Simulation summary

Compound; Space group; Case; Method; Remark; Formation energy from the elements [eV/atom]
SnAg₅Au₆; C2/m, No. 12; -; DFT-PBEsol; -; -0.05
Rh₄MoZr₅; P4/mmm, No. 123; -; DFT-r2SCAN; -; -0.68
Ca₂PbSrBa₄Se₆S₂; P1, No. 1; -; PET-MAD-S 1.6 (machine-learned potential); -; -2.16
BiSb₂GaTe₆; Cm, No. 8; 2D sheet, layer number N = 1; PBEsol+D3(BJ); doubtful: it includes the strain energy of another functional's geometry; 0.02